{"formula": "NbVSe4", "sg": "P-6m2, hexagonal", "xc": "HSE06", "calculated E_g [eV]": 0.00}
{"formula": "Ir2AlB2", "sg": "I4/mmm", "xc": "r2SCAN", "average Bader volume of Ir [Å³]": 19.7, "average Bader volume of Al [Å³]": 4.9, "average Bader volume of B [Å³]": 6.1}
{"formula": "Ba4ZnBi4", "sg": "P4_2/nmc, tetragonal", "xc": "r2SCAN+rVV10", "Zn–Bi nearest-neighbor distance [Å]": 2.79, "Ba–Zn nearest-neighbor distance [Å]": 3.40}
{"formula": "CsVOF3", "sg": "Pbam", "xc": "r2SCAN+U", "electron effective mass along the c axis [m_0]": 3.5}
{"formula": "KNa2P3O6N3H3·2H2O", "sg": "P-1, triclinic", "xc": "r2SCAN", "average QTAIM charge of K [e]": 0.90, "average QTAIM charge of Na [e]": 0.90, "average QTAIM charge of P [e]": 3.75, "average QTAIM charge of O [e]": -1.49, "average QTAIM charge of N [e]": -1.95, "average QTAIM charge of H [e]": 0.55}
{"formula": "SrLaIn6", "sg": "Pmm2, orthorhombic", "xc": "r2SCAN", "electronic density of states at the Fermi level N(E_F) [per eV per atom]": 0.41}
{"formula": "TaI4", "sg": "C2/m, monoclinic", "xc": "r2SCAN+rVV10", "ΔE_f [eV/atom]": -0.52}
{"formula": "ThZrF8", "sg": "P2_1/c, monoclinic", "xc": "r2SCAN shifted to the HSE06 gap", "refractive index at 34° from [001] at a wavelength of 589 nm": 1.56, "real part of the refractive index for E ∥ b at 589 nm": 1.56, "principal refractive index at 589 nm (44° from a)": 1.57}
{"formula": "RhZnAl3", "sg": "P2_1/c, monoclinic", "xc": "r2SCAN", "Rh 4d PDOS at E_F (states/eV/Rh atom)": 0.024, "Zn 3d PDOS at E_F (states/eV/Zn atom)": 0.001, "Al 3p PDOS at E_F (states/eV/Al atom)": 0.018}
{"formula": "Zr5O2N5", "sg": "Cm", "xc": "r2SCAN", "C46 [GPa]": -2.5}
{"formula": "Sr2CaSbO6", "sg": "P21/c", "xc": "r2SCAN", "average volume per atom [Å^3/atom]": 14.3}
{"formula": "Sc5O7", "sg": "C2/m", "xc": "r2SCAN", "imaginary part of the interband dielectric function at 0.5 eV": 5.9, "imaginary part of the interband dielectric function at 0.75 eV": 3.8, "imaginary part of the interband dielectric function at 1 eV": 5.3, "imaginary part of the interband dielectric function at 1.25 eV": 3.8, "imaginary part of the interband dielectric function at 1.5 eV": 2.4, "imaginary part of the interband dielectric function at 2 eV": 0.79}
{"formula": "BaMg4In", "sg": "Cmcm, orthorhombic", "xc": "r2SCAN", "C11 [GPa]": 59.5, "C12 [GPa]": 17.5, "C13 [GPa]": 25.6, "C22 [GPa]": 67.5, "C23 [GPa]": 10.1, "C33 [GPa]": 44.2}
{"formula": "MgSnSe2", "sg": "R-3m, rhombohedral", "xc": "r2SCAN shifted to the HSE06 gap", "long-wavelength index of refraction": 3.35, "optical permittivity ε_opt": 11.2, "index of refraction at 589 nm": 4.16, "Δn (long-wavelength limit)": 0.221, "optical birefringence at 589 nm": 0.141, "direct optical absorption onset E_onset at 1 μm⁻¹ [eV]": 1.55}
{"formula": "Cs4Bi2S5", "sg": "Cm, monoclinic", "xc": "r2SCAN+rVV10", "average Bader volume of Cs [Å³]": 38.3, "average Bader volume of Bi [Å³]": 34.4, "average Bader volume of S [Å³]": 38.0}
{"formula": "MgTiPt2", "sg": "P4/mmm", "xc": "r2SCAN", "C_abs/V of a small sphere in water (400–700 nm) [μm²/μm³]": 18, "C_abs/V of a small sphere in water (700–1350 nm) [μm²/μm³]": 3.9}